With scalar-relativistic MP2, we obtain for a neutral Li atom interacting with a neutral Zr atom in vacuum (lowest electronic state found, relative to the separate atoms) (remark: not checked against measurements) an interaction potential at an internuclear distance of 2.4 Å of -0.184 eV. Calculations on an isolated pair of neutral Mg and Pt atoms (lowest electronic state found, head-on collision, by centre-of-mass energy) with scalar-relativistic CCSD(T) (remark: not checked against measurements) yield a distance of closest approach at 300 eV of 0.784 Å. With scalar-relativistic LDA, we obtain for a pair of neutral Si atoms in vacuum (lowest electronic state found, relative to the separate atoms) (remark: not checked against measurements) an interaction potential at an internuclear distance of 1.5 Å of 3.276 eV, an interaction potential at an internuclear distance of 1.6 Å of 0.430 eV, an interaction potential at an internuclear distance of 1.8 Å of -2.503 eV and an interaction potential at an internuclear distance of 2 Å of -3.824 eV. Calculations on single Ga atom on freestanding 1T-PtS2 monolayer with two S vacancies at nearest sites on opposite faces (at the transition state for passing through) with r2SCAN+rVV10 yield an energy required to deform the sheet of 2.73 eV. Calculations on an isolated pair of neutral B and S atoms (lowest electronic state found, relative to the separate atoms) with scalar-relativistic CCSD(T) (remark: not checked against measurements) yield an interaction potential at an internuclear distance of 0.7 Å of 91.75 eV, an interaction potential at an internuclear distance of 0.8 Å of 58.95 eV, an interaction potential at an internuclear distance of 0.9 Å of 35.71 eV, an interaction potential at an internuclear distance of 1 Å of 19.44 eV, an interaction potential at an internuclear distance of 1.1 Å of 8.692 eV and an interaction potential at an internuclear distance of 1.2 Å of 1.955 eV. Calculations on a single O atom adsorbed on free-standing puckered SnS monolayer with dielectric-dependent range-separated hybrid r2SCAN (remark: one charge is never the lowest in HSE06 (negative U); an unsure charge correction; such values missed their lab check) yield a (-/2-) defect level above the top of the valence band of 1.67 eV, a (-/2-) defect level below the bottom of the conduction band of 1.42 eV and a (-1/-2) transition level referenced to vacuum of -4.01 eV. With r2SCAN-D4//ωB97X-D3(BJ), we obtain for the gas-phase dissociative ionization e⁻ + Rh(O2CH) → Rh + O2CH⁺ (rearranged) + 2 e⁻ (remark: not checked against measurements; a ground state's spin is unsure; an atom's spin-orbit lowering may be too small) a 0 K thermochemical threshold energy of 11.30 eV. With scalar-relativistic CCSD(T), we obtain for a neutral He atom interacting with a neutral Xe atom in vacuum (lowest electronic state found, relative to the separate atoms) (remark: the same calculation in r2SCAN missed its lab check on noble gases' repulsion below 80 eV) an interaction potential at an internuclear distance of 0.45 Å of 361.3 eV, an interaction potential at an internuclear distance of 0.5 Å of 278.8 eV, an interaction potential at an internuclear distance of 0.6 Å of 171.6 eV, an interaction potential at an internuclear distance of 0.7 Å of 108.2 eV, an interaction potential at an internuclear distance of 0.8 Å of 70.03 eV and an interaction potential at an internuclear distance of 0.9 Å of 47.08 eV. Calculations on an Al-on-Ta substitution in hexagonal Ta5N6 in P6_3/mcm (the lowest of the inequivalent sites) with r²SCAN (remark: not checked against measurements; the ideal crystal is unstable in this method) yield a dissolution energy of Al with elemental bulk Al and Ta as reference states of -0.81 eV. Calculations on single Ru atom on S-deficient freestanding monolayer 1H-MoS2, two neighbouring S atoms removed from the top surface (where it lands from below) with r2SCAN+rVV10 (remark: this method missed its lab check) yield a z − z_mid, with z_mid the mid-plane of the sheet of -2.83 Å. With RPBE//rev-vdW-DF2, we obtain for CN adsorbed on Ru(0001) precovered with 3.9 N per nm² (1.02 nm² cell) (remark: the same calculation in rev-vdW-DF2 missed its lab check on clean surfaces; the search may have missed a lower arrangement of the layer) an energy of formation from CH4(g), NH3(g) and H2(g) of 2.89 eV and an E_ads − E_ads(clean surface), positive if weaker of 0.59 eV. With HSE06//r2SCAN+rVV10, we obtain for the reaction H(surface) + HCl(g) → Cl(surface) + H2(g) on Si(100)-(2×1), with one H on each dimer atom, after replacing 0.8 H per nm² by Cl (1.18 nm² cell) (remark: r2SCAN+rVV10 missed its lab check on metals) a mean energy of reaction for building up this coverage from zero of -0.66 eV.